Simulation summary

Formula & Symmetry & Case & Method & Remark & Result \\
\hline
InGaZnO4 & P2/m, monoclinic & pair made of hydrogen in an interstitial position and an oxygen interstitial, -1 charge state, Ga and Zn arranged in ordered rows & r2SCAN & - & Bader charge of O (one atom 0.5 Å from the defect's centre) -1.26 e; Bader charge of Zn (mean over 2 atoms 2.1 Å from the defect's centre) 1.36 e; Bader charge of Ga (one atom 2.1 Å from the defect's centre) 1.97 e; Bader charge of O (mean over 3 atoms 2.3 Å from the defect's centre) -1.29 e; Bader charge of O (mean over 2 atoms 2.5 Å from the defect's centre) -1.31 e; Bader charge of O (one atom 2.6 Å from the defect's centre) -1.31 e \\
a-SiO2 with an OH site density of 4.1 sites/nm² & - & reaction Ru(tmm)(CO)3 → Ru(tmm)(CO)2* + CO (Ru(tmm)(CO)3 = tricarbonyl(trimethylenemethane)ruthenium) at a full inhibitor layer of butanoic acid (bound by nPrCOOH + OH* → C4H7O2* + H2O; 3.4 per nm²), 1.45 nm² slab cell, gas phase at 10 Pa & transition-state theory on optB88-vdW//r2SCAN+rVV10 & not checked against measurements; an unconfirmed saddle; one patch of a glass that a learned potential made; the slab has a lower form; with estimated vibrations & Arrhenius activation energy of the reaction from the adsorbed state (250 °C) 1.88 eV; log10 of the rate constant of the reaction from the adsorbed state in s⁻¹ (250 °C) -6.2; log10 of the reverse rate constant in s⁻¹ (250 °C) 11.5; log10 of the reaction probability per collision (250 °C) -16.1 \\